{"compound": "cubic aluminum arsenide", "system": "interstitial fluorine atom", "method": "r2SCAN meta-GGA", "distance from the F atom to its nearest neighbour, Al (charge +1) [Å]": 1.75, "distance from the F atom to its nearest neighbour, Al (charge -1) [Å]": 2.07}
{"compound": "Al3 N4 Y1", "space_group": "Cm, no. 8", "system": "fluorine on the nitrogen site, chemically ordered alloy, 2a site, 4 Al neighbors, mean bond length 2.02 Å", "method": "r2SCAN meta-GGA", "remark": "this charge state isn't settled", "distance from the F atom to its nearest neighbour, Al (charge +2) [Å]": 1.96, "displacement of the F atom from the lattice site (charge +2) [Å]": 0.46, "distance from the F atom to its nearest neighbour, Al (charge 0) [Å]": 1.95, "displacement of the F atom from the lattice site (charge 0) [Å]": 1.11}
{"compound": "magnesium aluminate spinel", "space_group": "Fd3̄m, no. 227", "system": "interstitial fluorine atom", "method": "HSE06 hybrid DFT", "remark": "the guest may have taken a host atom's site", "distance from the F atom to its nearest neighbour, Al (charge +1) [Å]": 1.91}
{"compound": "Al1 As4 In3", "space_group": "P4̄3m, no. 215", "system": "fluorine on the arsenic site, ordered alloy", "method": "HSE06 hybrid DFT", "distance from the F atom to its nearest neighbour, Al (charge +2) [Å]": 1.74, "displacement of the F atom from the lattice site (charge +2) [Å]": 0.69, "distance from the F atom to its nearest neighbour, Al (charge 0) [Å]": 1.74, "displacement of the F atom from the lattice site (charge 0) [Å]": 1.13}